O6 Rh1 Sr3 Tb1 (R-3c); DFT-r2SCAN (remark: without LO-TO splitting); highest phonon wavenumber at q = 0 (without LO–TO splitting): 578 cm^-1
Rb2U3O8(TeO3)2 (P-1), holes; r²SCAN + SOC; peak thermoelectric power factor per relaxation time at room temperature: 5.5 ×10¹⁰ W/(m K² s); peak thermoelectric power factor per relaxation time at 600 K: 6.7 ×10¹⁰ W/(m K² s); peak thermoelectric power factor per relaxation time at 900 K: 6.1 ×10¹⁰ W/(m K² s)
Au1 Rb1 S1 (Cmcm); r²SCAN+rVV10; maximum phonon wavenumber: 345 cm^-1; frequency of the highest longitudinal optical (LO) mode at the Γ point: 345 cm^-1; mean vibrational frequency: 132 cm^-1; Debye temperature from the mean phonon frequency: 253 K; width of the widest forbidden frequency range between phonon bands: 119 cm^-1; E_ZPE: 24.5 meV atom⁻¹
Sc2IrO6 (P42/mnm); DFT-r2SCAN; one-dimensional rms displacement of Sc atoms at 0 K: 0.042 Å; one-dimensional rms displacement of Ir atoms at 0 K: 0.025 Å; one-dimensional rms displacement of O atoms at 0 K: 0.055 Å